Crystal  Symmetry  System  Method  Remark  Result
ordered Mg0.5Zn0.5Se  R3m  +1.5% biaxial strain in the (0001) plane, other dimensions held  LDA  without LO-TO splitting  top zone-centre optical mode 290 cm⁻¹
WTi4C5  R-3m  +3% biaxial strain in the (10-10) plane  r2SCAN+rVV10  -  V/N 11 Å³/atom
Mn6AlBSb  P-6  spins ferromagnetic  LDA  -  calculated Eg 0.0 eV
ordered ZnS0.5Te0.5  P-4m2  -2% biaxial strain in the (001) plane  Stillinger-Weber (force field)  -  V/N 24 Å³/atom